Simulation summary

Formula & Space group & Method & Calculated E$_g$ [eV] \\
\hline
In$_{15}$Y$_{15}$Pb$_2$O$_{48}$ & P1, triclinic & r²SCANh & 2.83 \\
TlAg$_2$P$_2$ & Cmcm, orthorhombic & r2SCAN & 0.00 \\